Calculated properties

crystal, symmetry, case, method, remark, result
TS2 of aqueous Si-N scission by OH⁻ (silicon nitride modeled as the cluster SiF₃-NHSiH₃), -, "6 further explicit waters, etchant at 1 mol/L, associative path; at this point: Si-O forms", ωB97M-V/SMD//B3LYP-D4, -, WBI of the Si–N bond to the leaving group 0.67; IAO-derived charge of the silicon center 1.94 e; net atomic charge of the leaving N from IAO population analysis -1.18 e; Wiberg bond index of the forming Si–O bond 0.09
non-crystalline In–Ga–Zn oxide with [In]:[Ga]:[Zn] = 3:2:1, -, "Zn atom (bonded to 6 O at 2.08 to 2.47 Å), defect-free quenched configuration #5", LAK on r²SCAN geometries, such values missed their lab check; a learned potential made the glass, electric quadrupole interaction constant C_Q(⁶⁷Zn) 20.7 MHz
TiAl, P4/mmm, "interstitial Cl, under 1 bar of Cl2, if no compound forms", RPBE on rescaled r²SCAN geometries, "not checked against measurements; run without spin, though r2SCAN would give the crystal moments", "log₁₀ c_eq (dissolved Cl atoms per host atom, T = 100 °C) -36.6; log₁₀ c_eq (dissolved Cl atoms per host atom, T = 400 °C) -22.5; log₁₀ c_eq (dissolved Cl atoms per host atom, T = 800 °C) -15.9"
zincblende boron monophosphide, -, boron-site scandium (Sc_{B}), HSE06, not converged with the cell's size; less sure for a partly filled d or f shell; a charge may not be stable, E(2+/+) - E_VBM 0.25 eV; E_CBM - E(2+/+) 1.71 eV
unpassivated Ni(111) surface, -, "reaction N2H4 → NH2* + NH2* (dissociative adsorption), surface supercell of 0.83 nm²", r²SCAN+rVV10, not checked against measurements, E_ads before reaction (negative = bound) -1.44 eV; energy of the product relative to the separated reactants -3.08 eV
dititanium nitride, "P4₂/mnm, no. 136", "potassium diffusing by the vacancy mechanism, substituting for Ti, as a complex with a vacant Ti site", r²SCAN, not checked against measurements; activation energies built on it missed their lab check, "E_m along [001] 3.04 eV; upper bound on the migration barrier for three-dimensional diffusion 3.61 eV; highest saddle-point energy for solute jumps, relative to the most stable solute–vacancy pair 3.04 eV"
"m-ZrO₂ (1̄11) slab in vacuum (P21/c, 6 cation layers)", -, "with 2 H2O taken up on each face, doped with 1 La for Zr and 1 interstitial H per 44 Å² cell, dopants in the second cation layer", r²SCAN+rVV10, this method missed its lab check, E_seg(La) relative to mid-slab sites (negative if the segregated site is preferred) -0.055 eV per La
"InMe3 adsorbed on InP(100)-(2×2), ending in P dimers with one H each", -, molecularly adsorbed at 0.72 per nm², r²SCAN+rVV10, "at best metastable, as a reacted form is lower in r2SCAN+rVV10", net Bader charge of the adsorbate -0.12 e; vacuum level shift ΔE_vac due to adsorption 0.25 eV
amorphous Ga-Zn oxide (Ga:Zn = 2:1), -, "Ga atom (bonded to 4 O; 3.78 Å from the defect) at an O vacancy (charge +2; the missing O was bonded to 2 Ga and 1 Zn; nearest metals Ga at 2.1 Å, Zn at 2.1 Å, Ga at 2.5 Å, Zn at 2.8 Å and Ga at 3.1 Å)", HSE06 on r²SCAN geometries, such values missed their lab check; a learned potential made the glass; includes a lasting rearrangement of the glass, ⁷¹Ga C_Q 10.2 MHz
amorphous Ta₂O₅ with a surface OH density of 4.7 nm⁻², -, "Ti atom (in C9H21O3Ti; bonded to 3 O, and to 3 O of the surface) of the adsorbed product of the step O-H* + Ti(OiPr)4 → O-Ti(OiPr)3* + iPrOH, surface coverage 0.79 nm⁻²", HSE06 ΔSCF on r²SCAN+rVV10 geometries, "not checked against measurements; one small patch, and a learned potential made the glass; the surface is metastable, as it has a lower form; the product may have lower forms; less sure for a transition metal in a compound", core-level Ti 2p3/2 binding-energy shift (relative to Ti bonded to 4 O in gaseous Ti(OiPr)4) 0.15 eV
"molecular O₂ trapped interstitially in an amorphous In/Ga/Zn oxide, In:Ga:Zn = 2:1:2", -, "void-adjacent sites (mean), Fermi energy at the CB minimum, w.r.t. O₂ gas", r²SCAN, "a learned potential made the glass; not checked against measurements, and a related check on crystals missed; without dispersion", formation energy in charge state -2 0.17 eV
AlInP₂, "P4̄m2, no. 115", indium-site molybdenum (Mo_{In}), HSE06, less sure for a partly filled d or f shell, E(+/0) - E_VBM 1.08 eV; E_CBM - E(+/0) 1.19 eV; E(0/−) - E_VBM 1.90 eV; E_CBM - E(0/−) 0.36 eV
intermediate in the aqueous oxidation of the Si-H bond of SiH(SiH3)(OH)-H (a cluster model of silicon) by H2O2, -, "3 further explicit waters, etchant at 1 mol/L, multistep oxidation; at this point: adduct", B3LYP-D4/C-PCM, -, distance between the central Si and the leaving H 1.492 Å
additional S atom in a-TiSi, -, "one cell, lowest-energy site, 5 × Ti at 2.36, 2.39, 2.41, 2.43, 2.50 Å, zero-point energy not included", RPBE on rescaled r²SCAN geometries, "not checked against measurements; a site's energy may be too low, if the glass itself settled; a most stable site has a host atom moved to another place, and a lower one may have been missed; a learned potential made the glass", "solution energy E_s per dissolved atom at the energetically preferred site, from S₂ gas (spin S = 1) -1.67 eV"
"Mo/o-ZrO₂/Mo stack in short circuit ((001)-oriented Pca2_1 film, (110)-oriented metal)", -, "8 cation planes thick, bcc Mo strained to fit the film, abrupt single-domain model, polarization counted from cubic fluorite, with 1 O added for each outermost cation at its top interface, polarized away from the top interface", RPBE on r²SCAN+rVV10 geometries, not checked against measurements; an energy is sensitive to the k-mesh; includes any change in the interface's reconstruction, "relative formation energy ΔE_f (stoichiometric interface as zero, O₂ reservoir at 0 K, uncorrected) -3.19 eV per O added"
diamond (carbon), -, "complex of aluminum on a lattice site and aluminum on a lattice site (Al_{C}–Al_{C}), charge +1, spin 1/2, about Cs symmetry, nucleus: C with 3 C at 1.49 to 1.63 Å and 2 Al at 1.79 to 2.26 Å, 4.17 Å from the atom with the most spin", DD-PBE0 on HSE06 geometries, -, ¹³C Fermi contact term a 8.64 MHz; b(¹³C) (where A∥ = a + 2b) 4.51 MHz; spin density integrated over the atom's Voronoi cell 0.034 electrons
copper, "Fm3̄m, no. 225", "ordered alloy formed by replacing 1 out of every 16 Cu atoms with Ti, neutral Cu₁₅Ti cell of space group Im-3m, uniaxial tension along [110], other stress components relaxed", RPBE, -, true stress σ at a tensile strain of 8.1% 3.73 GPa; true stress σ at a tensile strain of 8.8% 3.60 GPa; true stress σ at a tensile strain of 10% 3.09 GPa
non-crystalline In–Ga–Zn oxide with [In]:[Ga]:[Zn] = 1:4:1, -, "O atom (bonded to 1 In and 2 Ga; 3.13 Å from the defect) at interstitial H (charge -1; as H on metal; nearest metals Ga at 1.8 Å, In at 1.9 Å, Ga at 2.8 Å, Ga at 3.0 Å and Zn at 3.2 Å)", r²SCAN, such values missed their lab check; a learned potential made the glass; usually not the lowest form at this charge, C_Q(¹⁷O) 5.79 MHz; quadrupole asymmetry parameter η 0.31
Rh(acac)(cod) adsorbed on Rh(100), -, "acac: acetylacetonate, cod: 1,5-cyclooctadiene", optB88-vdW//rev-vdW-DF2, "the same calculation in rev-vdW-DF2 missed its lab check; some starts fell apart, so it may be short-lived", "chemisorption or physisorption energy (negative if bound) -3.23 eV; E_form using solid Rh and CH₄, H₂O and H₂ gases as references 10.10 eV"
antimony tritelluride, -, "Sb primary knock-on atom (PKA), tetradymite structure, 6-fold coordinated by Te, 140-atom supercell at 0 K, r2SCAN+rVV10 lattice constants, recoil ~3° from [112̄0] and 43° from a bond direction, impact parameter 0.2 Å with the Sb atom 4.3 Å ahead, single trajectory at 7.57 eV recoil energy", RPBE on r²SCAN geometries, not checked against measurements, maximum potential energy along the trajectory relative to the perfect crystal 5.68 eV
the gas-phase protolysis Sn(CH3)4 + CH3OH → Sn(CH3O)(CH3)3 + CH4, -, -, ωB97M-V//ωB97X-D3(BJ), -, ΔH_rxn at 298 K -53.9 kJ mol⁻¹; reaction free energy ΔG at 100 °C and 1 bar -51.9 kJ mol⁻¹; reaction free energy ΔG at 200 °C and 1 bar -50.7 kJ mol⁻¹; reaction free energy ΔG at 300 °C and 1 bar -49.3 kJ mol⁻¹; reaction free energy ΔG at 400 °C and 1 bar -47.7 kJ mol⁻¹
Si-N cleavage by F⁻(aq) + NH₄⁺(aq) in Si(NHSiH₃)₂(OH)-NHSiH₃ (SiN cluster model), -, "3 extra explicit H2O, [preassociated etchant] = 1 M, associative mechanism", r²SCAN-D4/SMD//B3LYP-D4, this method missed its lab check; ωB97M-V's Si-N barriers are far below those from measured etch rates, "overall free-energy barrier ΔG‡ (25 °C, largest climb from the reactants or any earlier minimum) 42.6 kJ mol⁻¹; log10 of the Eyring rate constant per bond (s⁻¹) at 25 °C and 1 M preassociated etchant 5.3"
bare AlN(112̄0), -, "reaction AsH3(g) → AsH2* + H* (dissociative adsorption; AsH2 goes to the Al atom and H to the N atom) at two bonded surface atoms (bare Al and bare N), simulation cell of area 1.07 nm²", RPBE//r²SCAN+rVV10, r2SCAN+rVV10 missed its lab check on barriers; a higher saddle may lie on the way, intrinsic activation energy (adsorbed state to transition state) 0.93 eV; energy of the activated complex with the isolated reactants taken as zero 0.64 eV; reverse barrier height 1.49 eV
single Mn adatom on β-Si3N4(10-10) with 4.5 NH2 and 4.5 NH per nm², -, before reaction with the surface, r²SCAN+rVV10, this method missed its lab check, binding energy relative to the free atom (positive = bound) 0.66 eV
"H-covered 4H-SiC(112̄0) (bare starting surface, 3.7 H nm⁻²)", -, "removal of one surface atom as SiH(g), cell area 1.07 nm²", rev-vdW-DF2//r²SCAN+rVV10, not checked against measurements; an upper bound, "E_removal (easiest site found, any ligands from the surface) 8.91 eV"
"e + W(CO)₄(THF) → W(CO)₄⁻ + THF (dissociative attachment, gas phase)", -, thf: tetrahydrofuran, PBE0-D3(BJ)//ωB97X-D3(BJ), not checked against measurements, thermochemical threshold at 0 K -0.50 eV
reaction CoH(tmeda)Cl* → Co(tmeda)Cl* + H* on Co(0001), -, tmeda: tetramethylethylenediamine, rev-vdW-DF2, "this method missed its lab check; only an estimate, as no saddle converged", activation barrier relative to the adsorbed reactant 0.42 eV
monoclinic hafnium dioxide, -, "complex of hydrogen at an interstitial site and an oxygen monovacancy (Hᵢ–V_{O}), oxygen site having 3 hafnium neighbours, mean distance 2.08 Å, excess of spin-up over spin-down worth 1 μB at charge 0 and 0 μB at charge -1, charge -1 relaxed to a metastable form", DD-r²SCAN, one charge is never the lowest (negative U); the host also self-traps holes; such values missed their lab check, "photon energy of vertical emission on hole capture at charge -1, if radiative 4.01 eV"
"BaZrO₃ perovskite, Ba site shared with 1 La and 1 K per 8 formula units", -, "most stable of the configurations tested, unstressed P4̄m2 structure", GGA-PBEsol, not checked against measurements, "lowest Γ-point optical phonon frequency (40-atom cell, no LO-TO splitting) 40 1/cm; highest Γ-point optical phonon frequency (40-atom cell, without LO-TO splitting) 786 1/cm"
a-In-Zn-O (cation ratio In:Zn = 5:1), -, "In atom (bonded to 6 O at 2.13 to 2.43 Å), defect-free quenched configuration #3", r²SCAN with semicore states, "such values missed their lab check, which had only other elements; a learned potential made the glass", nuclear quadrupole interaction constant C_Q(¹¹⁵In) 193 MHz
one hydrogen atom on suspended monolayer 1H-WSe₂ with a single top-side selenium vacancy, -, landing site when arriving from above, r²SCAN+rVV10, -, height above the sheet's mid-plane 0.97 Å; net atomic charge of H from Bader analysis -0.41 e; m_H within the PAW augmentation sphere 0.00 μ_B; minimum H(guest)–W(sheet) distance 1.91 Å; maximal single-atom displacement in the host sheet 0.16 Å; M_tot (spin) 1 μ_B
bixbyite indium sesquioxide, -, "indium-site cadmium (Cd_{In}), charge 0, spin 1/2, on the In site with 6 O at a mean 2.19 Å, about C2 symmetry, nucleus: In with 6 O at 2.13 to 2.23 Å, 2.22 Å from the atom with the most spin, mean of 2 alike", r²SCAN on HSE06 geometries, the isotropic part lacks core polarization, A_iso(¹¹⁵In) -54.2 MHz; anisotropic ¹¹⁵In hyperfine interaction constant b (A∥ = a + 2b) 0.53 MHz